Computed values

When a regular Si-Si bond with added S (charge 0; 1.6 Å into the Si from the interface; nearest its centre are Si at 1.7 Å, Si at 1.7 Å and O at 2.1 Å) in a stack of SiO2 film on the Si(001) substrate in model 2 is calculated with PBEsol on HSE06 geometries (remark: atoms' shifts narrowly missed their lab check; one small model of the interface; the passivant doesn't stay bonded at the defect; the named bond stays whole, and another breaks), the initial-state Si 2p BE with the defect minus that without it, for one atom 3.1 Å from the defect center is -0.17 eV, the initial-state O 1s BE with the defect minus that without it, for one atom 3.5 Å from the defect center is 0.01 eV, the initial-state Si 2p BE with the defect minus that without it, for one atom 3.6 Å from the defect center is -0.03 eV, the initial-state Si 2p BE with the defect minus that without it, for one atom 3.8 Å from the defect center is 0.01 eV, the initial-state Si 2p BE with the defect minus that without it, for one atom 3.9 Å from the defect center is -0.02 eV and the initial-state Si 2p BE with the defect minus that without it, for one atom 4.1 Å from the defect center is -0.01 eV.